## hexagonal RuMo₅Cu₂ (No. 187)
PBEsol results
ρ_calc: 10.21 g/cm³
nearest-neighbor distance averaged over all atoms: 2.662 Å
a: 2.689 Å
lattice constant c: 18.37 Å
mean bond length between the Mo site and its 12 nearest neighbours: 2.771 Å

## tetragonal K₂HgTiSe₄ (No. 121)
PBEsol results
lowest Γ-point phonon frequency excluding acoustic modes (imaginary reported as negative): 42.32 cm-1
mean clamped-ion dielectric constant: 6.758
long-wavelength index of refraction (isotropic average): 2.600

## LaIr2Zn2 (I4/mmm), +1.8% shear strain between [100] and [001]
r2SCAN results
nearest-neighbor distance averaged over all atoms: 2.609 Å
shortest center-to-vertex distance in the Ir coordination polyhedron: 2.484 Å
maximum first-shell bond length around iridium: 2.494 Å

## hexagonal Hf₃Rh₂PtAl₃ (No. 189)
PBEsol results
E_f: -0.90 eV atom⁻¹

## Sc2Te (P63mc)
HSE06 results
computed band gap: 0.00 eV

## tetragonal ordered Ga₀.₈Al₀.₂P (No. 119)
GFN1-xTB (tight binding) results
lowest Γ-point phonon frequency excluding acoustic modes (imaginary reported as negative): 69.73 cm-1

## C18H10F2N2O4 (P-1), at 1 GPa
r2SCAN+D3(BJ) results
density of states N(E) averaged over approximately E_F ± 0.4 eV: 0.081 states/eV per atom

## trigonal ScCsSe₂O₈ (No. 164)
PBEsol0 results
computed direct gap E_g,dir: 6.683 eV

## TiWNi2Si2 (P21/m)
MS0 results
spectral reflectance at 589 nm: 51.38 %
index of refraction n for 589 nm light: 3.608
imaginary refractive index (589 nm): 2.907
index of refraction n for 193 nm light: 1.994
imaginary refractive index (193 nm): 2.018

## Cd3ZnTe2Se2 (Fmm2), P1 order with 67% unlike pairs
r2SCAN results
computed band gap: 1.05 eV

## triclinic MgCdCoAs₂O₈ (No. 1), +1.6% biaxial strain parallel to (001)
MACE-MPA-0 (machine-learned potential) results
E_strain: 2.970 meV/atom
half-trace of the in-plane stress tensor (compression negative): 2.191 GPa

## orthorhombic Mg₂MoO₅ (No. 63)
optB88-vdW results
computed band gap: 1.74 eV

## monoclinic UCu₂P₂O₁₀ (No. 12), +3% biaxial strain parallel to (010)
r2SCAN results
total magnetic moment per atom: 0.00 μ_B/atom

## hexagonal Co₃GaGe₂ (No. 191)
MACE-MPA-0 (machine-learned potential) results
elastic stiffness constant C44: 76.72 GPa
polycrystalline Poisson's ratio ν (Hill average): 0.272
longitudinal wave speed c_L in a polycrystal: 5.893 km/s
polycrystalline transverse sound velocity: 3.300 km/s
θ_D^el: 454.4 K

## CMn2 (C2/m), spins up-up-down-down
PBEsol results
total magnetic moment per atom: 0.00 μ_B/atom

## orthorhombic Co₆AgRu₂Al₆ (No. 69)
PET-OMat-S (machine-learned potential) results
bulk modulus K: 162 GPa